DFT results

With r2SCAN, we obtain for KBrF₂ (space group P6₃/mmc) a static dielectric constant κ of 5.2.